crystal; symmetry; functional; result
Pb2HfZr5O14; Pm, #6; r2SCAN; "crystallographic density Dx 6.503 g/cm3; average distance from each atom to its closest neighbor 2.047 Å; a 7.051 Å; unit-cell parameter b 4.000 Å; c-axis length 11.63 Å; conventional unit cell angle β 97.74 degrees"
Pb2Sn4CdHgTe8; Fmmm, #69; r2SCAN; "crystallographic density Dx 7.233 g/cm3; average distance from each atom to its closest neighbor 3.114 Å; a 8.951 Å; unit-cell parameter b 12.76 Å; c-axis length 17.87 Å; average distance between Hg and its 6 nearest neighbours 3.149 Å"
Sr2AlGeAs; P21/m, #11; r2SCAN; "crystallographic density Dx 3.896 g/cm3; average distance from each atom to its closest neighbor 2.665 Å; a 7.670 Å; unit-cell parameter b 4.284 Å; c-axis length 9.509 Å; conventional unit cell angle β 107.3 degrees"
Sc2Zr6SO; Fm-3m, #225; r2SCAN; "crystallographic density Dx 5.414 g/cm3; average distance from each atom to its closest neighbor 2.474 Å; a 9.438 Å; average distance between O and its 6 nearest neighbours 2.223 Å; average distance between S and its 6 nearest neighbours 2.496 Å"